{"compound": "Sc3FeGa3Sn2", "space_group": "P-62m, #189", "system": "(10-10) surface plane, 18.0 Å thin film", "method": "r2SCAN", "vacuum work function [eV]": 3.76}
{"compound": "Sc2TiB6", "space_group": "P6/mmm, #191", "system": "(10-10) surface plane, 18.5 Å thin film", "method": "HSE06", "vacuum work function [eV]": 3.66}
{"compound": "Nb2CN", "space_group": "P3m1, #156", "system": "(11-20) surface plane, 7.7 Å thin film", "method": "r2SCAN+SOC", "vacuum work function [eV]": 3.63}
{"compound": "W2RuNi", "system": "(100)-oriented film, ~8 Å slab cut parallel to {110} of the tetragonal parent structure, with Ir occupying the outermost Ni sites", "method": "PBEsol", "vacuum work function [eV]": 4.94}
{"compound": "RhSn", "space_group": "P6_3/mmc, #194", "system": "(10-10) surface plane, 10.1 Å thin film", "method": "MS-B86bl", "vacuum work function [eV]": 4.11}
{"compound": "RuCo2Ni2", "space_group": "C2/m, #12", "system": "(100) surface plane, 7.2 Å thin film", "method": "AM05", "vacuum work function [eV]": 4.71}
{"compound": "Pd3Au2In2Sn", "space_group": "R3m", "system": "(11-20) surface, 11.1 Å film", "method": "r2SCAN", "vacuum work function [eV]": 4.52}
{"compound": "Co5CuGa4", "space_group": "P4/mmm, #123", "system": "(110) surface plane, 8.0 Å thin film", "method": "HSE06", "remark": "doubtful", "vacuum work function [eV]": 4.29}
{"compound": "Sr3NiAg", "space_group": "C2/m, #12", "system": "(110) surface plane, 12.0 Å thin film", "method": "r2SCAN", "vacuum work function [eV]": 2.60}
{"compound": "TaNiSi", "space_group": "P-62m, #189", "system": "(10-10) surface plane, 10.6 Å thin film", "method": "r2SCAN", "vacuum work function [eV]": 3.90}
{"compound": "BaPt4Si4", "space_group": "I4/m, #87", "system": "(100) surface plane, 12.7 Å thin film", "method": "r2SCAN", "vacuum work function [eV]": 4.18}
{"compound": "TiTaMnIr", "system": "(110) film, about 9 Å thick", "method": "PBEsol", "vacuum work function [eV]": 4.64}